According to DFT (r2SCAN), Ge diffusing by the vacancy mechanism in V₂N (divanadium nitride) (P3̄1m, no. 162) (substituting for V, as a complex with a vacant V site) (remark: not checked against measurements; the host rearranges differently round the pair and the lone vacancy) has a vacancy–solute binding energy, positive for attraction of 1.14 eV.